First-principles data

Ga2O3 glass, point defect N_O; HSE06 (remark: this method failed its lab check; a learned potential made the glass); standard deviation of the (+1/0) charge transition level above the VBM across sites: 0.77 eV; standard deviation of the (0/-1) charge transition level above the VBM across sites: 0.28 eV; standard deviation of the (+1/-1) charge transition level above the VBM across sites: 0.33 eV